crystal	symmetry	method	result	observed
ZrSnS2	R-3m, #166	HSE06	theoretical Eg (with SOC) 0.00 eV	-
V3P	P42/n, #86	r2SCAN	elastic tensor component C16 -5.6 GPa	-
Sr3Pd3Sn	Cmcm, #63	r2SCAN	volume-specific absorption cross-section σ_abs/V of a small sphere in H₂O (400–700 nm) 29 μm²/μm³; volume-specific absorption cross-section σ_abs/V of a small sphere in H₂O (700–1350 nm) 6.7 μm²/μm³	-
RbHgTe	Imm2	r²SCAN+rVV10	minimum Hg–Hg interatomic distance 2.80 Å; Hg–Te nearest-neighbor distance 3.02 Å; Rb–Hg nearest-neighbor distance 3.49 Å	-
rutile-type silica	-	r²SCAN shifted to the HSE06 gap	RI (long-wavelength limit) 1.76; ε∞ 3.09; n at 589 nm 1.77; long-wavelength birefringence 0.050; refractive-index anisotropy at 589 nm 0.051; constringence 110	refractive index = 1.8 (stishovite, at 589 nm, single value), size of the birefringence = 0.027 (stishovite, at 589 nm); SiO2 (amorphous): electronic permittivity = 2.25
C8H22Al2F2N2O8P2	P-1, #2	r²SCAN+rVV10	Vzz(N) 2.81 ×10²¹ V/m²; electric field gradient asymmetry η at the nitrogen nucleus 0.76; magnitude of e²qQ/h at the N site 1.39 MHz; highest ν_NQR(N) 1.30 MHz; Vzz(Al) -0.97 ×10²¹ V/m²; electric field gradient asymmetry η at the aluminum nucleus 0.15	-
ScMn4Si2	P42/mnm, #136	r2SCAN	fractional change in magnetic moment per fractional change in volume 1.73; hydrostatic bulk modulus 60.7 GPa	-
Sr2NbN3	Cmc21	r²SCAN shifted to the HSE06 gap	RI (long-wavelength limit) 2.28; ε∞ 5.21; n at 589 nm 2.39; long-wavelength birefringence 0.088; refractive-index anisotropy at 589 nm 0.098; constringence 15	-
La2IrGa7	P-4m2	r2SCAN	minimum Ga–Ga interatomic distance 2.53 Å; Ir–Ga nearest-neighbor distance 2.53 Å; La–Ga nearest-neighbor distance 3.30 Å	-
CaMg3Au2	Pmc21, #26	r2SCAN	5d-projected electron count per Au site in the occupied bands 9.8; centre of gravity of the occupied Au 5d states with respect to the Fermi energy -5.08 eV	-
Zr4CoSi	P4/mcc, #124	r2SCAN	magnetic moment 0.01 Bohr magnetons per atom	-
C11H9F2N5OS	P-1, #2	r²SCAN+rVV10	energy above the convex hull 320 meV/atom; cohesive energy (E_coh) 4.92 eV/atom; density 1.67 g/cm³	-
FrH2AsO4	Fdd2, #43	r2SCAN	Vzz(Fr) 10.6 ×10²¹ V/m²; electric field gradient asymmetry η at the francium nucleus 0.90; Vzz(H) 2.07 ×10²¹ V/m²; electric field gradient asymmetry η at the hydrogen nucleus 0.13; magnitude of e²qQ/h at the H site 0.143 MHz; highest ν_NQR(H) 0.112 MHz	-
CsKSiOSe2	P-1, #2	r²SCAN with spin–orbit coupling	r2SCAN Eg w/ SOC 3.19 eV	-
Pb2CuPuO8	C2/m, #12	r²SCAN+U	mean atomic volume 13.9 Å³/atom	-
Al6C3N2	R-3m	HSE06	theoretical E_gap 0.40 eV	-